When MgCr$_{2}$F$_{12}$ (R-3, #148) is calculated with r²SCAN+rVV10, the shear modulus is 17 GPa and the elastic modulus is 41 GPa.

When NaSmTe$_{2}$ (R-3m, #166) is calculated with r²SCAN, the shear modulus is 20 GPa and the elastic modulus is 49 GPa.

When ordered CdTe$_{0.5}$S$_{0.5}$ (P-4m2, #115) is calculated with r²SCAN+rVV10, the shear modulus is 14 GPa and the elastic modulus is 39 GPa.

We ran r²SCAN on BaLa2Ru (R-3m) and found that its shear modulus is 8 GPa and its elastic modulus is 22 GPa.

We ran r²SCAN on BaLa$_{2}$In$_{2}$O$_{7}$ (P4$_{2}$/mnm, #136) and found that its shear modulus is 56 GPa and its elastic modulus is 148 GPa.

When NaSnSbTe3 (C2/m) is calculated with r²SCAN+rVV10, the shear modulus is 23 GPa and the elastic modulus is 58 GPa.

When Ca$_{2}$Rh$_{3}$Al (R-3m, #166) is calculated with r²SCAN, the shear modulus is 46 GPa and the elastic modulus is 122 GPa.

We ran r²SCAN on ZrZnIn (Cmmm, #65) and found that its shear modulus is 61 GPa and its elastic modulus is 152 GPa.

We ran r²SCAN+rVV10 on YSb$_{3}$Te$_{6}$ (P2$_{1}$/m, #11) and found that its shear modulus is 12 GPa and its elastic modulus is 32 GPa.

We ran r²SCAN on YMgCo$_{2}$Ni$_{2}$ (Imm2, #44) and found that its shear modulus is 49 GPa and its elastic modulus is 129 GPa.

When TeSe$_{3}$O (P1, #1) is calculated with r²SCAN+rVV10, the shear modulus is 11 GPa and the elastic modulus is 26 GPa.

When Hf$_{4}$AlC$_{2}$N (P6$_{3}$/mmc, #194) is calculated with r²SCAN, the shear modulus is 144 GPa and the elastic modulus is 345 GPa.